## CdZn3O4 (Cm)
DFT (PBEsol) results
remark: doubtful: the gap is so narrow that the bands may be inverted
hole conductivity effective mass (directional harmonic mean): 0.222 m0

## GeO6SiZr (P2)
DFT (PBEsol) results
remark: doubtful
hole conductivity effective mass (directional harmonic mean): 2.600 m0

## O4SiTi (Cmmm), +0.5% equibiaxial strain in (001)
DFT (PBE) results
hole conductivity effective mass (directional harmonic mean): 2.015 m0
E(ε) − E(0): 0.578 meV/atom
⟨σ∥⟩ (tension positive): 1.964 GPa

## Al2LuO6Y (P-3m1), +2% biaxial strain in (10-10), no Poisson relaxation
DFT (r2SCAN) results
hole conductivity effective mass (directional harmonic mean): 1.293 m0
E(ε) − E(0): 11.56 meV/atom
⟨σ∥⟩ (tension positive): 8.270 GPa

## AgK5S3 (P-62m), constrained to the K5AgSe3 lattice
DFT-LDA results
remark: doubtful
hole conductivity effective mass (directional harmonic mean): 7.090 m0

## MgZnO2 (P3m1), +3% biaxial strain in the (0001) plane
revPBE results
hole conductivity effective mass (directional harmonic mean): 0.790 m0
E(ε) − E(0): 10.33 meV/atom
⟨σ∥⟩ (tension positive): 3.800 GPa

## HfLaNO2 (Pmma), constrained to the LaTiNO2 lattice
MS2 results
hole conductivity effective mass (directional harmonic mean): 0.545 m0

## AlAsGaSb (R3m), 1 GPa
DFT (PBE) results
hole conductivity effective mass (directional harmonic mean): 0.097 m0

## β-N4Si3, +1% biaxial strain in (10-10), no Poisson relaxation
DFT (PBEsol) results
hole conductivity effective mass (directional harmonic mean): 0.999 m0
⟨σ∥⟩ (tension positive): 5.598 GPa

## Br3CaCs (P63/mmc)
PBE+D3(BJ) results
hole conductivity effective mass (directional harmonic mean): 1.486 m0

## C4SiSn3 (P-43m), -1.6% equibiaxial strain in (001)
DFT-LDA results
hole conductivity effective mass (directional harmonic mean): 0.489 m0
E(ε) − E(0): 6.218 meV/atom
⟨σ∥⟩ (tension positive): -4.543 GPa

## Li3PSeS3 (Ama2)
DFT-LDA results
remark: doubtful
hole conductivity effective mass (directional harmonic mean): 1.002 m0

## Al2LaO6Sb (R32)
DFT (PBE) results
hole conductivity effective mass (directional harmonic mean): 1.149 m0

## Cd5STe4 (R3m)
DFT-LDA results
remark: doubtful: the gap is so narrow that the bands may be inverted
hole conductivity effective mass (directional harmonic mean): 0.118 m0

## Cu2InAlO4 (P-3m1), -0.8% biaxial strain in the (0001) plane
DFT (PBEsol) results
remark: doubtful
hole conductivity effective mass (directional harmonic mean): 3.284 m0

## Mg2ZnO3 (Immm), +4.5% biaxial strain in the (001) plane
DFT (PBE) results
remark: doubtful
hole conductivity effective mass (directional harmonic mean): 2.433 m0

## GeSiO4 (Pmn21)
DFT-LDA results
hole conductivity effective mass (directional harmonic mean): 1.317 m0

## Sb2Se3 (Pnma), ε_[010] = +1%, uniaxial
PBE+D3(BJ) results
hole conductivity effective mass (directional harmonic mean): 0.408 m0
E(ε) − E(0): 0.512 meV/atom
longitudinal stress in uniaxial tension (+) or compression (−): 0.633 GPa

## CdPbTe2 (P3m1), 1 GPa
DFT (PBE) results
hole conductivity effective mass (directional harmonic mean): 0.396 m0

## wurtzite AlSb (P63mc), -4.5% equibiaxial strain in (0001)
DFT (PBE) results
hole conductivity effective mass (directional harmonic mean): 0.213 m0
E(ε) − E(0): 47.10 meV/atom
⟨σ∥⟩ (tension positive): -5.910 GPa
measured: unstrained AlSb (zincblende, F-43m): hole mass = 0.4 m_e (300 K)

## Al2BiO6Sc (P21/c), constrained to the LuScAl2O6 lattice
DFT (PBEsol) results
hole conductivity effective mass (directional harmonic mean): 1.033 m0

## Cu2InAlTe4 (I-4)
DFT-LDA results
hole conductivity effective mass (directional harmonic mean): 0.130 m0

## LaYAl2O6 (P4/mmm)
DFT (PBEsol) results
remark: doubtful
hole conductivity effective mass (directional harmonic mean): 0.834 m0

## PbS2Zn (Cm), -1.5% equibiaxial strain in (010)
DFT-LDA results
hole conductivity effective mass (directional harmonic mean): 0.379 m0

## Sc2In2AlN5 (C2/m)
DFT (r2SCAN) results
hole conductivity effective mass (directional harmonic mean): 0.723 m0

## Cl6CsKPb2 (P4/mmm)
DFT (PBE) results
hole conductivity effective mass (directional harmonic mean): 0.189 m0

## C3GeSi3Sn (C2), +4.5% equibiaxial strain in (001)
SCAN results
remark: doubtful
hole conductivity effective mass (directional harmonic mean): 0.345 m0

## Cs3LiGe4 (Pnma)
PBE+D3(BJ) results
hole conductivity effective mass (directional harmonic mean): 0.678 m0

## Mo2S7SeW2 (Pm), -1.5% biaxial strain in (001), no Poisson relaxation
GFN1-xTB (tight binding) results
hole conductivity effective mass (directional harmonic mean): 0.834 m0
E(ε) − E(0): 5.341 meV/atom
⟨σ∥⟩ (tension positive): -3.381 GPa

## O2Si (Pccn), +2% equibiaxial strain in (100)
DFT (r2SCAN) results
hole conductivity effective mass (directional harmonic mean): 2.557 m0
⟨σ∥⟩ (tension positive): 4.271 GPa

## Mg2CdZn2O5 (R3m), +3% uniaxial strain along [0001]
DFT (r2SCAN) results
hole conductivity effective mass (directional harmonic mean): 0.900 m0
E(ε) − E(0): 6.758 meV/atom
longitudinal stress in uniaxial tension (+) or compression (−): 5.878 GPa

## GaIn5P6 (P3m1), ε_[0001] = +0.75%, uniaxial
SCAN results
hole conductivity effective mass (directional harmonic mean): 0.173 m0